Calculated properties

Compound, Symmetry, Method, Result
rhombohedral ScSmAs2, No. 166, PET-OMat-S (machine-learned potential), second-order elastic constant C44 58.44 GPa; highest zone-center phonon frequency of the computed cell 242.0 cm-1; Poisson's ratio (Hill) 0.251; polycrystalline longitudinal elastic wave velocity v_l 4.731 km s⁻¹; transverse wave speed c_T in a polycrystalline solid 2.726 km s⁻¹; Debye temperature from elastic constants 314.6 K
tetragonal Ni2Ta3, No. 139, EAM (force field), second-order elastic constant C44 58.84 GPa; Poisson's ratio (Hill) 0.392
tetragonal AgPd2Fe, No. 123, MACE-MPA-0 (machine-learned potential), second-order elastic constant C44 63.68 GPa; highest zone-center phonon frequency of the computed cell 223.4 cm-1; Poisson's ratio (Hill) 0.349; polycrystalline longitudinal elastic wave velocity v_l 4.300 km s⁻¹; transverse wave speed c_T in a polycrystalline solid 2.071 km s⁻¹; Debye temperature from elastic constants 279.1 K
tetragonal NiPt4Fe3, No. 139, EAM (force field), second-order elastic constant C44 87.64 GPa; highest zone-center phonon frequency of the computed cell 236.9 cm-1; Poisson's ratio (Hill) 0.380; polycrystalline longitudinal elastic wave velocity v_l 4.175 km s⁻¹; transverse wave speed c_T in a polycrystalline solid 1.835 km s⁻¹; Debye temperature from elastic constants 263.8 K
BaCuSb, P63/mmc, PBEsol+D3(BJ), second-order elastic constant C44 40.74 GPa; Poisson's ratio (Hill) 0.231; polycrystalline longitudinal elastic wave velocity v_l 4.041 km s⁻¹; transverse wave speed c_T in a polycrystalline solid 2.391 km s⁻¹; Debye temperature from elastic constants 262.9 K
Pd2AuZn, P4/mmm, PET-MAD-S 1.6 (machine-learned potential), second-order elastic constant C44 87.63 GPa; Poisson's ratio (Hill) 0.329; polycrystalline longitudinal elastic wave velocity v_l 4.055 km s⁻¹; transverse wave speed c_T in a polycrystalline solid 2.045 km s⁻¹; Debye temperature from elastic constants 275.7 K
trigonal Au2KFrTe2, No. 164, PET-MAD-S 1.6 (machine-learned potential), second-order elastic constant C44 10.53 GPa; highest zone-center phonon frequency of the computed cell 110.0 cm-1; Poisson's ratio (Hill) 0.316; polycrystalline longitudinal elastic wave velocity v_l 2.631 km s⁻¹; transverse wave speed c_T in a polycrystalline solid 1.365 km s⁻¹; Debye temperature from elastic constants 139.8 K
Hf2ZnN, R-3m, PET-OMAD-S (machine-learned potential), second-order elastic constant C44 92.30 GPa; highest zone-center phonon frequency of the computed cell 528.0 cm-1; Poisson's ratio (Hill) 0.268; polycrystalline longitudinal elastic wave velocity v_l 4.601 km s⁻¹; transverse wave speed c_T in a polycrystalline solid 2.591 km s⁻¹; Debye temperature from elastic constants 347.9 K